[DFT (PBEsol)] tetragonal beryllium selenide (BeSe) [P4₂/mnm]: volume = 17.7 Å^3/atom
[DFT (PBEsol)] monoclinic Br1 H1 Se1 Tl2 [P2₁/m], ε_biax = +1.2% in the (001) plane (remark: without LO-TO splitting): highest optical phonon frequency at Γ = 2215 cm^-1
[r2SCAN meta-GGA] powellite (CaMoO₄), ε_biax = +1% in the (110) plane: unit-cell parameter c = 11.50 Å, crystal density = 4.221 g/cc, average nearest-neighbour interatomic distance = 1.889 Å, shortest Mo–neighbor distance in the first coordination shell = 1.775 Å, distance from molybdenum to the furthest atom in its first coordination sphere = 1.780 Å, lattice strain Δd/d0 of the (110) planes = -0.752 % [measured: unstrained CaMoO4 (powellite, I41/a): density = 4.23 g/cm³; unstrained CaMoO4 (scheelite, I41/a): a = 5.226, c = 11.43 Å (298 K, X-ray diffraction)]
[r2SCAN+rVV10+SOC] orthorhombic Li2 Na1 Rh3 Sn3 Zr3 [Imm2], at 6 gigapascals: volume = 16.3 Å^3/atom